Simulation summary

Calculations on tantalum incorporated on the silicon sublattice (Ta_{Si}) (site 3 of 4) in HfSi2C3 (P3m1, no. 156) (1 of 16 replaced) with WC yield a total spin magnetic moment of the cell of 0.999 μ_B and a largest local magnetic moment (spin contribution) of 0.103 μ_B.

Calculations on neutral gold on the palladium site (Au_{Pd}) in AuPd3P8 (R-3, no. 148) (24-atom cell, μi = μi(pure element)) with r2SCAN+D3(BJ)+SOC (remark: doubtful: it includes the strain energy of another functional's geometry) yield a formation enthalpy of 1.4 eV.

With r²SCAN, we obtain for neutral arsenic on the manganese site (As_{Mn}) in MnRbAs (P4/nmm, no. 129) (24-site supercell) a density of states N(E) averaged over approximately EF ± 0.4 eV of 0.287 states/eV per atom, a spin polarisation of the electronic states near the Fermi level of -6.71 %, a total spin magnetic moment of the cell of 5.676 μ_B and a largest local magnetic moment (spin contribution) of 3.889 μ_B.

Calculations on the (11-20) surface of Au4In2Sb (R-3m) (9.0 Å film) with HSE yield a computed band gap of 0.0 eV.

Calculations on IrN2 (P21/c, no. 14) with HSE yield a computed band gap of 1.0 eV.

Calculations on Pd4Sr2Ge3Si (P-4m2, no. 115) with r²SCAN yield a density of states N(E) averaged over approximately EF ± 0.4 eV of 0.471 states/eV per atom.

Calculations on the (110) surface of WNi3Zn2 (P4/mmm) (5.6 Å film) with HSE12s yield a density of states N(E) averaged over approximately EF ± 0.2 eV of 0.484 states/eV per atom.

Calculations on Co3Fe2(10-11) surface (R-3m, no. 166) (d_slab = 8.5 Å) with DFT-LDA (remark: not the ground state) yield a magnetization M of 2.0 μB/atom.

With rSCAN, we obtain for a neutral rubidium vacancy (V_{Rb}) in ScRbF2Cl2 (P4/mmm, no. 123) (24-atom cell, μi = μi(pure element)) (remark: doubtful: it includes the strain energy of another functional's geometry) a formation enthalpy of 5.9 eV.

Calculations on V substituting for Si in NiSi2 (Fm-3m) (6.25% V) with PBEsol+DMFT yield a long-time d-shell moment in the paramagnet (maximum over sites) of 0.871 μ_B and a highest instantaneous on-site magnetic moment of the d electrons of 2.119 μ_B.

Calculations on PdIrNb2Si2 (Pmc21, no. 26) with r²SCAN yield a lattice constant a of 3.780 Å, a lattice parameter b of 7.355 Å, a lattice parameter c of 6.433 Å, a density ρ of 10.04 g/cm³, an average nearest-neighbor distance of 2.493 Å and a shortest nearest-neighbor distance of 2.390 Å.

Calculations on a neutral Ge vacancy (site 4 of 5) in SnGe11 (C222) (24-atom cell) with r²SCAN yield a mean radial shift ⟨Δr⟩ of the defect's first neighbours (negative if inward) of -0.202 Å and a largest displacement of a host atom of 0.226 Å.

With HSE, we obtain for ruthenium incorporated on the palladium sublattice (Ru_{Pd}) in PdSe2 (Pbca, no. 61) (1 of 8 replaced) (remark: doubtful: it includes the strain energy of another functional's geometry) a substitutional energy of -1.2 eV.

With GGA-PBEsol, we obtain for a neutral niobium vacancy (V_{Nb}) (next to 8 Ge and 2 Si) in Nb2Ti2Ge7Si (C2, no. 5) (24-atom cell, μi = μi(pure element)) a formation enthalpy of 2.8 eV.

Calculations on Cd5ZnHg4S6Te4 (Cm, no. 8) with Stillinger-Weber (force field) yield an arithmetic mean of the Voigt and Reuss shear moduli of 24.58 GPa, a Young's modulus (Voigt–Reuss–Hill average) of 64.25 GPa, a highest Γ-point phonon frequency of the simulation cell of 404.0 1/cm, a ΔH_mix relative to Hg2Cd3S3Te2 (R3m) and Hg2Zn3S3Te2 (R3m) of -9.049 meV/atom, a Poisson's ratio (Hill) of 0.307 and a longitudinal wave velocity of the polycrystalline aggregate of 3.714 km s⁻¹.

With PET-OMat-S (machine-learned potential), we obtain for Ag2CaSe2 (P-3m1, no. 164) a formation energy per atom of -0.8 eV per atom.

Calculations on iron incorporated on the ruthenium sublattice (Fe_{Ru}) in RuNaF6 (R-3, no. 148) (1 of 4 replaced) with GGA-PBEsol (remark: doubtful) yield a substitutional energy of -0.2 eV.

With optB88-vdW, we obtain for a neutral sulfur vacancy (V_{S}) (next to 3 Hf, 3 S and 1 Zr) in Zr2HfS6 (P-3m1, no. 164) (36-atom cell, μi = μi(pure element)) (remark: doubtful: it includes the strain energy of another functional's geometry) a formation enthalpy of -0.5 eV.

With HSE, we obtain for NbTaSc2Ge2(001) surface (P-4m2, no. 115) (d_slab = 22.1 Å) a computed band gap of 0.0 eV.

Calculations on TaTi3Cu6Ga2 (Cm) with PET-OMat-S (machine-learned potential) yield a V/N of 14 Å³ per atom.

With r²SCAN, we obtain for CsLiAg2Br4 (I222) a hole effective mass (harmonic mean over directions) of 0.823 m₀.

With optB88-vdW, we obtain for the neutral gallium self-interstitial (Ga_{i}) in Ga7InSe4S4 (Pm, no. 6) (32-atom cell, μi = μi(pure element)) (remark: doubtful: it includes the strain energy of another functional's geometry) a formation enthalpy of 1.8 eV.

With GGA-PBEsol, we obtain for a neutral rhodium vacancy (V_{Rh}) (10-fold site) in Sn7Rh5 (I4mm, no. 107) (36-atom supercell, Sn-rich conditions) a formation enthalpy of 0.4 eV.

With GGA-PBEsol, we obtain for W3GeSi5(110) surface (I4mm, no. 107) (d_slab = 6.8 Å) an electron work function of 4.4 eV.